Simulation summary

LAK with a full core hole on r2SCAN geometries run on amorphous InGaZnO4 quenched at 270 K/ps, O atom (neighbours In at 2.05 Å (which has 5 O), In at 2.08 Å (5 O), Zn at 2.14 Å (5 O)), defect-free, quenched sample 4, 1 eV broadening, energy scale calibrated to ZnO's measured peak (remark: not checked against measurements; a learned potential made the glass) finished: σ_peak (O K-edge absorption, 1st of 3 peaks) = 0.91 Mb, σ_peak (O K-edge, 2nd of 3 peaks) = 0.61 Mb, photoabsorption cross-section σ at the 3rd of 3 O K-edge peaks = 0.59 Mb